Q: What does DFT (PBEsol) give for the Cd2Mn3O8(110) surface (C2/m) (thickness t = 5.0 Å) (remark: not the ground state)?
A: The conduction band minimum below the vacuum level is 4.7 eV.

Q: What does DFT (PBEsol) give for the wurtzite copper(I) hydride(11-20) surface (thickness t = 8.5 Å)?
A: The conduction band minimum below the vacuum level is 3.8 eV.

Task: estimate the vdW-DF2 result for the Zn4O3S(100) surface (I-42m) (thickness t = 9.6 Å).
Answer: conduction band minimum below the vacuum level 5.0 eV

Task: estimate the DFT (r2SCAN) result for scandium incorporated on the neptunium sublattice in a sheet of NpSeO5 (1 out of 4).
Answer: conduction band minimum below the vacuum level 6.9 eV

Q: What does rSCAN give for the Hg3SeTe2(100) surface (I-4m2) (thickness t = 6.8 Å)?
A: The conduction band minimum below the vacuum level is 4.4 eV.

Task: estimate the DFT (r2SCAN) result for the (101) face of rubidium hexaiodopalladate (Rb2PdI6) (I4/m) (thickness t = 12.7 Å).
Answer: conduction band minimum below the vacuum level 5.3 eV

Q: What does MS-PBEl give for a sheet of SnZnS2 (Cm) (2 layers) (remark: doubtful)?
A: The conduction band minimum below the vacuum level is 3.9 eV.

Task: estimate the DFT (PBEsol) result for the (11-20) face of potassium lanthanum sulfide (KLaS2) (R-3m) (thickness t = 10.6 Å).
Answer: conduction band minimum below the vacuum level 2.2 eV

Task: estimate the r2SCAN+D3(BJ) result for a sheet of TeSe2 (C2) (3 layers).
Answer: conduction band minimum below the vacuum level 3.9 eV

Task: estimate the DFT-LDA result for a sheet of Sb6S2Se2Te5 (C2/m) (1 layer).
Answer: conduction band minimum below the vacuum level 4.7 eV

Task: estimate the r2SCAN+rVV10 result for the (100) surface of Ag2CdGeS4 (I-42m) (13.9 Å film).
Answer: conduction band minimum below the vacuum level 5.3 eV

Q: What does DFT-LDA give for the (11-20) surface of rock-salt SnTe (Fm-3m) (8.9 Å film)?
A: The conduction band minimum below the vacuum level is 4.3 eV.
When SnTe (cubic, Fm-3m) is measured, the electron affinity is 4.5 eV (298 K).